Simulation summary

## Mn2Pd5Pt (Pbam)
r2SCAN results
volume per atom: 14.9 A^3/atom

## FeHf2F11 (Ibam)
r2SCAN+U results
electron occupation of the 3d subshell per iron atom: 5.5
VBM-referenced center of mass of the occupied Fe 3d partial DOS: -5.39 eV
electron occupation of the 5d subshell per hafnium atom: 1.4
VBM-referenced center of mass of the occupied Hf 5d partial DOS: -2.97 eV
electron occupation of the 2p subshell per fluorine atom: 5.6
VBM-referenced center of mass of the occupied F 2p partial DOS: -1.77 eV

## Ba₂Zn₃Sb₂O₂ (I4/mmm, tetragonal)
r2SCAN results
DOS at E_F with SOC: 0.03 per eV per atom

## K2LiLuAs2 (Ibam)
r2SCAN+rVV10 results
mean K Bader volume: 24.1 Å^3
mean Li Bader volume: 4.2 Å^3
mean Lu Bader volume: 17.3 Å^3
mean As Bader volume: 49.7 Å^3

## Co5Si (C2/m)
r2SCAN results
Co 3d contribution to N(E_F) in states per eV per Co atom: 0.67
Si 3p contribution to N(E_F) in states per eV per Si atom: 0.18

## UO₂Br₂·3H₂O (P2₁/c, monoclinic)
r2SCAN+rVV10 shifted to the HSE06 gap results
static refractive index n(0): 1.76
optical permittivity ε_opt: 3.11
589 nm refractive index: 1.82
birefringence in the long-wavelength limit: 0.021
birefringence at a wavelength of 589 nm: 0.044
Abbe coefficient: 16

## Mg₇Ag₂Au₂ (Imm2, orthorhombic)
r2SCAN results
plasma energy: 5.83 eV
rms Fermi velocity ⟨v_F²⟩^(1/2): 8.90 ×10⁵ m/s
ρλ: 13.8 ×10⁻¹⁶ Ω m²
minimum plasma frequency: 5.25 eV
largest intraband plasma frequency: 6.66 eV
figure of merit ρλ along the optimal transport axis: 11.6 ×10⁻¹⁶ Ω m²

## Rb₂NaScAt₆ (Fm3̄m, cubic)
r2SCAN+rVV10 results
hull distance: 45 meV/atom
calculated density: 5.54 g cm⁻³
formation energy per atom including spin-orbit coupling: -1.156 eV per atom

## iseite (Mn₂Mo₃O₈)
r2SCAN+U results
Pugh's ratio B/G: 2.73
longitudinal wave velocity: 6.66 km s⁻¹
speed of sound (transverse waves): 3.31 km s⁻¹
average sound velocity: 3.71 km s⁻¹
Debye temperature T_D: 489 K
minimum lattice thermal conductivity κ_min: 1.4 W m⁻¹ K⁻¹

## CeNiC₂ (Amm2, orthorhombic)
r2SCAN results
incompressibility: 140 GPa

## LiZrRhGe (F4̄3m, cubic)
r2SCAN shifted to the HSE06 gap results
static refractive index n(0): 3.91
optical permittivity ε_opt: 15.3
589 nm refractive index: 4.70
lowest photon energy with direct absorption coefficient α_dir ≥ 1 μm⁻¹: 2.58 eV
computed onset–gap separation (E_onset − E_gap): 0.50 eV
lowest photon energy with direct absorption coefficient α_dir ≥ 10 μm⁻¹: 2.65 eV

## Rb₂PdF₅ (P4/mmm, tetragonal)
r2SCAN results
modulus of rigidity (G): 13.0 GPa
modulus of elasticity: 33.1 GPa
ν: 0.27
calculated density: 4.00 g cm⁻³
B: 21.1 GPa
elastic anisotropy (universal index): 2.8